* Hf18Mo8B3 (space group C2/m): DFT-r2SCAN bulk modulus 152 GPa
* Sc4VCr7B8C4 (space group Amm2): DFT-r2SCAN bulk modulus 194 GPa
* Nb9AuIn (space group I4mm): DFT-r2SCAN bulk modulus 167 GPa
* AlPtHo (space group Pnma): DFT-r2SCAN bulk modulus 126 GPa